| formula | system | theory | remark | log₁₀ of the uptake-rate ratio of TiN(100) to SiO$_2$ at 150 °C | log₁₀ of the uptake-rate ratio of TiN(100) to SiO$_2$ at 250 °C | log₁₀ of the uptake-rate ratio of TiN(100) to SiO$_2$ at 350 °C |
|---|---|---|---|---|---|---|
| adsorbate-free TiN(100) paired with non-crystalline SiO$_2$ bearing 4.1 OH per square nanometre | initial uptake of dicarbonyl(methylcyclopentadienyl)(nitrosyl)molybdenum after the inhibitor acetylacetone (enol) (100 Pa; a layer with a one-molecule gap in each cell wherever it stays), at 10 Pa precursor | transition-state theory on rev-vdW-DF2//r2SCAN+rVV10 (no better than guessing on published processes) | this method missed its lab check on sticking probabilities; first steps on ideal surfaces, not a film's selectivity; one patch of a glass that a learned potential made; the slab has a lower form; this approach missed its lab check on selectivity; uptake on TiN(100) is rough | 4.1 | 3.0 | 2.2 |